(101)-oriented α-cristobalite SiO2 with 4.9 single surface silanol groups per square nanometer, etch step (*O)SiF3 + H2O(g) + H2O(g) → *OH + H2O(g) + SiF3(OH)(g) (H2O breaking the last Si-O back bond, with a second H2O as the proton's relay; once the site has reacted with 2 HF), 1.63 nm² surface cell by rev-vdW-DF2//r2SCAN+rVV10 (remark: r2SCAN+rVV10 missed its lab check on barriers; a higher saddle may lie on the way; the saddle covers only a later part of the step; the saddle covers only part of the step) => reverse activation energy relative to the adsorbed products 0.63 eV